Task: estimate the r2SCAN result for SnHfGeSiO8 (Imm2, #44) (remark: doubtful: it includes the strain energy of another functional's geometry).
Answer: mixing energy relative to SnGe2SiO8 and SnHf2SiO8 in the Imm2 structure 21.29 meV atom⁻¹